Calculated properties

compound; symmetry; functional; remark; mixing energy relative to LuS and LuSe in the Fm3̄m structure [meV/atom]
Lu4 S1 Se3; Pm3̄m; PBEsol+D3(BJ); doubtful: it includes the strain energy of another functional's geometry; 21.25